Calculated properties

Mo(C₆H₆) adsorbed on Mo(110) with an O precoverage of 10.7 nm⁻², simulation cell of 1.12 nm² in the surface plane / r²SCAN+rVV10//rev-vdW-DF2 (remark: the same calculation in rev-vdW-DF2 missed its lab check on clean surfaces; the layer has a lower arrangement that the search missed; it binds differently on the clean surface) / change in adsorption energy from the clean surface (positive if weaker): 0.74 eV